{"formula": "Y2AgAu4Ga3", "sg": "P-4m2", "xc": "DFT-r2SCAN", "ρλ along the worst axis [×10⁻¹⁶ Ω m²]": 18.5}